DFT results

Crystal & Symmetry & System & Functional & Remark & Result \\
\hline
SrPt₂Al₉ & P6/mmm & - & PET-OMat-S (machine-learned potential) & - & formation enthalpy -0.49 eV/atom \\
ReSSe & F4̄3m & - & HISS & - & volume 18.5 Å3/atom \\
Be2Mg2STe3 & P-4m2 & - & MACE-MPA-0+D3(BJ) (machine-learned potential) & - & volume 24.5 Å3/atom \\
AlGa₃P₂AsSb & Pmm2 & - & GGA-PBEsol & doubtful & hole effective mass (harmonic mean over directions) 0.298 m_0 \\
HfPt₃S₃Se₅ & Pm & - & rVV10 & - & bulk modulus B_0 41 GPa \\
Cs₃AuO & Pm3̄m & - & HSE & - & theoretical band gap 0.79 eV \\
TiGeSi₂O₈ & Immm & - & GGA-PBEsol & - & CBM effective mass 0.97 m_0 \\
In4AsSb3 & P3m1 & - & PET-OMat-S (machine-learned potential) & - & formation enthalpy -0.13 eV/atom \\
Li₅In₄ & P3̄m1 & - & r²SCAN & - & formation enthalpy -0.38 eV/atom \\
MgHg2Zn5Te8 & P3m1 & - & M06-2X & - & theoretical band gap 3.71 eV \\
ordered IrIn₀.₅Ga₀.₅ & P4/mmm & - & r²SCAN & without LO-TO splitting & maximum zone-center phonon frequency (no LO-TO splitting) 228 cm^-1 \\
ordered TiZn₀.₇₅Hg₀.₂₅ & I4/mmm & - & HSE & - & formation enthalpy -0.22 eV/atom \\
Zn₃Ir & I4/mmm & using the Zn₃Al cell parameters & r²SCAN & - & average nearest-neighbor distance 2.753 Å; average of the 12 shortest interatomic distances from the Ir site 2.761 Å \\
Mg₂La₂Ag₂Si₃Ge & C2 & - & SevenNet-0 (machine-learned potential) & - & v_t (polycrystal) 2.287 km/s; Debye temperature (elastic) 277.9 K \\
PtPdCuSn & I4̄m2 & - & GGA-PBEsol & without LO-TO splitting & maximum zone-center phonon frequency (no LO-TO splitting) 192 cm^-1 \\
H₂Pb₂SOI₂ & Cm & - & r2SCAN+rVV10 & - & a-axis length 13.88 Å; b 4.232 Å; c 8.126 Å; mass per unit volume 6.065 g/cm^3; average nearest-neighbor distance 1.950 Å; lattice angle β of the conventional cell 124.5 deg \\